Computed values

| formula | case | functional | remark | result |
|---|---|---|---|---|
| α-cristobalite SiO2(101) with a single-silanol density of 4.9 nm⁻² | band of the antisymmetric Si-C stretch of CH3 bonded to Si (mixed with the motion of the slab's own bonds; rock of CH3 bonded to Si; 2 modes per cell) at the reacting site before the step O-SiMe3* + HfCl4 → O-HfCl3* + SiMe3Cl (earlier: SiMe3(NMe2) binds at O-H and loses NMe2 as HNMe2), simulation cell of 1.6 nm² | rev-vdW-DF2 | such values missed their lab check in r2SCAN+rVV10; less sure, as it couples to atoms that were held | mean harmonic wavenumber weighted by IR intensity 671 cm^-1 |
| amorphous gallium-zinc oxide (5:1 Ga:Zn) | O atom (of a hydroxyl; neighbours Ga at 1.91 Å (which has 5 O), Zn at 1.91 Å (4 O); H at 0.977 Å; 0.98 Å from the defect) at interstitial H (charge -1; as a hydroxyl; nearest metals Ga at 2.3 Å, Zn at 2.4 Å, Ga at 2.6 Å, Ga at 3.1 Å and Zn at 3.2 Å) | DFT (r2SCAN) | such values missed their lab check; a learned potential made the glass; metals trap two of the electrons | C_Q (e²qQ/h) of ¹⁷O 7.98 MHz; quadrupole asymmetry parameter η 0.34 |
| monoclinic zirconia | gallium-on-zirconium substitution (Ga_Zr), charge +1, spin 1, about C1 symmetry, nucleus: Ga with 5 O at 1.89 to 2.13 Å, part of the defect, 2.13 Å from the atom with the most spin | hybrid DFT (HSE06) | a lower, rearranged state exists; the isotropic part lacks core polarization | principal value of A(⁶⁹Ga) closest to zero -46.7 MHz; intermediate-magnitude principal value of the ⁶⁹Ga hyperfine tensor -47.9 MHz; gallium-69 hyperfine parameter along the principal axis of strongest coupling -48.8 MHz |
| a-In–Ga–Zn–O with cation ratio In:Ga:Zn = 2:3:1 | O atom (of a hydroxyl; neighbours Ga at 1.95 Å (which has 5 O), In at 2.18 Å (6 O), In at 2.51 Å (5 O); H at 0.982 Å; 0.98 Å from the defect) at interstitial H (charge -1; as a hydroxyl; nearest metals Ga at 2.5 Å, In at 2.6 Å, In at 2.7 Å, In at 3.0 Å and In at 3.2 Å) | HSE06 ΔSCF on r²SCAN geometries | a learned potential made the glass; it may ionize in a larger cell; metals trap two of the electrons, and in HSE06 such forms are almost never as stable as charge +1; without the cell's charged background, about 0.2 eV higher per unit of positive charge | ΔBE(O 1s) relative to the O mean in the defect-free film 1.41 eV |
| a-In–Ga–Zn–O with cation ratio In:Ga:Zn = 5:1:6 | nearest metal to an H on metal at interstitial H (charge -1) | LAK ΔSCF on r²SCAN geometries | not checked against measurements; a learned potential made the glass; some sites include a lasting rearrangement of the glass; most sites probably have a lower form | 1σ spread of the In 3d core-level binding-energy shift over 9 sites where that atom is In 0.21 eV; 1σ spread of the Zn 2p core-level binding-energy shift over 18 sites where that atom is Zn 0.25 eV |
| reaction Al(CH3CH(CH2)CH3)2(acac)* → Al(CH3CH(CH2)CH3)(acac)* + CH3CH(CH2)CH3* on Al/Cu-terminated η2-CuAl(001) (axes b < c < a) | acac: acetylacetonate | rev-vdW-DF2 | - | Al-C separation at the saddle point for the dissociating bond 2.30 angstrom; TS imaginary mode frequency with a frozen slab (absolute value) 116 cm^-1; net Bader charge of the adsorbate at the transition state -1.76 e; ΔE_ZPE‡ for the forward reaction -0.03 eV |
| amorphous indium-zinc oxide (5:1 In:Zn) | O atom (neighbours In at 2.13 Å (which has 5 O), In at 2.21 Å (5 O), In at 2.22 Å (6 O), In at 2.23 Å (6 O)), no defects, quench #7, broadening = 1 eV, energy calibrated to expt. ZnO peak | r²SCAN with half a core hole | such values missed their lab check; a learned potential made the glass | E_onset (O K-edge, σ = 0.25 Mb) 531.38 eV; O K-edge XAS centroid (528–548 eV) 538.41 eV; oxygen K-edge absorption peak energy (1st of 2 peaks) 533.5 eV; energy of the 2nd of 2 peaks in the O K-edge XANES 539.0 eV |
| amorphous In-Zn oxide (In:Zn = 1:3) | Zn atom (bonded to 3 O; to 4 O without the defect; 3.53 Å from the defect) at interstitial H (charge -1; as H on metal; nearest metals Zn at 1.6 Å, Zn at 1.7 Å, Zn at 2.8 Å, Zn at 3.1 Å and Zn at 3.2 Å) | DFT (r2SCAN) | such values missed their lab check; a learned potential made the glass; usually not the lowest form at this charge; includes a lasting rearrangement of the glass | ⁶⁷Zn NQCC (C_Q) 55.4 MHz; quadrupole asymmetry parameter η 0.28 |